First-principles data

Crystal  Case  Theory  Remark  ETS − E(separated reactants) [eV]  ΔE‡ (from the adsorbed state) [eV]  ΔE, separated reactants → adsorbed products [eV]  Reaction energy from the separated reactants to the separated products [eV]
amorphous Si₃N₄ surface with 4.3 NH₂ nm⁻² and 4.3 NH nm⁻²  reaction [C2H3O2]* + HfCp(OMe)3 → OMe* + [C2H3O2]Hf(C5H5)(OMe)2 (HfCp(OMe)3 = (cyclopentadienyl)trimethoxohafnium) at a full inhibitor layer of acetic acid (bound by AcOH + NH2* → C2H3O2* + NH3; 4.3 per nm²), less one molecule per cell,, 1.16 nm² of surface per supercell  rev-vdW-DF2//r²SCAN+rVV10  not checked against measurements; its edge-sharing tetrahedra may be unusually reactive; one patch of a glass that a learned potential made; the slab has a lower form  0.83  1.68  -0.88  -0.27